DFT results

formula	space group	case	functional	result
Heusler YPd<sub>2</sub>Sn	-	-	DFT-LDA	D(E) averaged from about 0.2 eV below to about 0.2 eV above E<sub>F</sub> 0.510 states/eV per atom; mean magnitude of the group velocity on the Fermi surface 5.090 10⁵ m/s
TiIrCoAl	P4mm, #99	-	GGA-PBE	D(E) averaged from about 0.2 eV below to about 0.2 eV above E<sub>F</sub> 0.579 states/eV per atom; mean magnitude of the group velocity on the Fermi surface 2.692 10⁵ m/s; largest local magnetic moment (spin contribution) 0.934 μ_B
LaGa<sub>2</sub>	P6/mmm, #191	-	optB88-vdW	D(E) averaged from about 0.2 eV below to about 0.2 eV above E<sub>F</sub> 0.554 states/eV per atom; mean magnitude of the group velocity on the Fermi surface 4.457 10⁵ m/s
MoCu<sub>2</sub>Al	F-43m, #216	on the lattice of NiCu2Al	r2SCAN meta-GGA	D(E) averaged from about 0.2 eV below to about 0.2 eV above E<sub>F</sub> 0.859 states/eV per atom; mean magnitude of the group velocity on the Fermi surface 2.494 10⁵ m/s
ScCo<sub>2</sub>Si<sub>2</sub>	I4/mmm, #139	-	DFT-LDA	D(E) averaged from about 0.2 eV below to about 0.2 eV above E<sub>F</sub> 0.485 states/eV per atom
TaHfCN	P4/mmm, #123	-	AM05	D(E) averaged from about 0.2 eV below to about 0.2 eV above E<sub>F</sub> 0.311 states/eV per atom; mean magnitude of the group velocity on the Fermi surface 9.132 10⁵ m/s
TiAl	Pnma, #62	-	GGA-PBE	D(E) averaged from about 0.2 eV below to about 0.2 eV above E<sub>F</sub> 0.626 states/eV per atom
hcp Y	-	+1.5% biaxial strain in the (11-20) plane, other dimensions held	r2SCAN meta-GGA	D(E) averaged from about 0.2 eV below to about 0.2 eV above E<sub>F</sub> 1.929 states/eV per atom; mean magnitude of the group velocity on the Fermi surface 2.713 10⁵ m/s; E(ε) − E(0) 4.475 meV/atom; mean biaxial stress (tension positive) 1.385 GPa
Ta<sub>2</sub>RuCu	I4/mmm, #139	-	r2SCAN meta-GGA	D(E) averaged from about 0.2 eV below to about 0.2 eV above E<sub>F</sub> 0.669 states/eV per atom; mean magnitude of the group velocity on the Fermi surface 4.935 10⁵ m/s; polycrystalline shear modulus in the Voigt-Reuss-Hill approximation 58.43 GPa; Young's modulus (Voigt–Reuss–Hill average) 161.6 GPa; second-order elastic constant C<sub>11</sub> 254.4 GPa; second-order elastic constant C<sub>12</sub> 231.1 GPa
HfTi<sub>2</sub>N<sub>3</sub>	P-3m1, #164	on the lattice of HfZr2N3	GGA-PBEsol	D(E) averaged from about 0.2 eV below to about 0.2 eV above E<sub>F</sub> 0.445 states/eV per atom; intraband plasma frequency ω<sub>p</sub> (isotropic average) 5.696 eV; in-plane Drude plasma frequency 5.929 eV; Drude ħω_p (c-axis component) 5.200 eV; orientation-averaged ρλ product 9.143 10⁻¹⁶ Ω m²; in-plane ρλ product 8.193 10⁻¹⁶ Ω m²
A15 V<sub>3</sub>Ir	-	-	DFT-LDA	D(E) averaged from about 0.2 eV below to about 0.2 eV above E<sub>F</sub> 0.702 states/eV per atom
B20 PtAl	P213	-	GGA-PBE	D(E) averaged from about 0.2 eV below to about 0.2 eV above E<sub>F</sub> 0.184 states/eV per atom
hcp Tl	-	at 1 GPa	r2SCAN+D4	D(E) averaged from about 0.2 eV below to about 0.2 eV above E<sub>F</sub> 0.402 states/eV per atom; mean magnitude of the group velocity on the Fermi surface 11.68 10⁵ m/s
alpha-NiS	P63/mmc	-	r2SCAN meta-GGA	D(E) averaged from about 0.2 eV below to about 0.2 eV above E<sub>F</sub> 0.663 states/eV per atom; mean magnitude of the group velocity on the Fermi surface 3.266 10⁵ m/s
CV<sub>2</sub>	P-3m1, #164	-	LDA (VWN)	D(E) averaged from about 0.2 eV below to about 0.2 eV above E<sub>F</sub> 0.561 states/eV per atom; mean magnitude of the group velocity on the Fermi surface 2.206 10⁵ m/s
IrO<sub>2</sub>	P4<sub>2</sub>/mnm, #136	-	GGA-PBE	D(E) averaged from about 0.2 eV below to about 0.2 eV above E<sub>F</sub> 0.499 states/eV per atom